compound, space group, case, functional, remark, result
ferroelectric orthorhombic HfO₂, -, "La-for-Hf substitution, charge +2, spin 3/2, about C1 symmetry, nucleus: O with 2 Hf at 2.01 to 2.12 Å, 1 O at 2.29 Å and 1 La at 2.48 Å, 2.29 Å from the atom with the most spin", DD-PBE0 on HSE06 geometries, "a lower, rearranged state exists; the ground state is unsure; the defect's images may have set the spin's place; the electron may be partly the host's own", isotropic ¹⁷O HFCC -14.1 MHz; anisotropic ¹⁷O hyperfine coupling constant b (A∥ = a + 2b) -19.4 MHz; ¹⁷O NQCC -5.79 MHz; Voronoi atomic spin population ρ 0.359 electrons
α-Al₂O₃, -, "Hg-for-Al substitution, charge 0, spin 1/2, about C1 symmetry, nucleus: O with 3 Al at 1.82 to 1.94 Å and 1 Hg at 2.08 Å, 3.0 Å from the atom with the most spin", hybrid DFT (HSE06), -, isotropic ¹⁷O HFCC -12.0 MHz; anisotropic ¹⁷O hyperfine coupling constant b (A∥ = a + 2b) -15.8 MHz; Voronoi atomic spin population ρ 0.085 electrons; s contribution to the site's PAW-sphere spin magnetisation 0.002 electrons; p-projected spin magnetization within the atom's PAW sphere 0.078 electrons
monoclinic ZrO₂, -, "Al-for-Zr substitution neighboring an Al-for-Zr substitution, charge -1, spin 1/2, about C1 symmetry, nucleus: O with 1 Al at 1.92 Å and 1 Zr at 2.22 Å, with the most spin", DD-PBE0 on HSE06 geometries, this charge is never the stable one, isotropic ¹⁷O HFCC -54.1 MHz; anisotropic ¹⁷O hyperfine coupling constant b (A∥ = a + 2b) -114 MHz; ¹⁷O NQCC -12.6 MHz; Voronoi atomic spin population ρ 0.749 electrons
HfZrO₄, Pc, "Au-for-Hf substitution, polar orthorhombic phase, Hf and Zr in alternate (001) planes, charge -2, spin 1/2, about C1 symmetry, nucleus: O with 1 Zr at 2.07 Å, 1 Hf at 2.08 Å and 1 Au at 2.09 Å, 2.09 Å from the atom with the most spin", hybrid DFT (HSE06), -, isotropic ¹⁷O HFCC -66.0 MHz; anisotropic ¹⁷O hyperfine coupling constant b (A∥ = a + 2b) -17.1 MHz; ¹⁷O NQCC -4.43 MHz; electric field gradient asymmetry parameter 0.53; Voronoi atomic spin population ρ 0.103 electrons; s contribution to the site's PAW-sphere spin magnetisation 0.008 electrons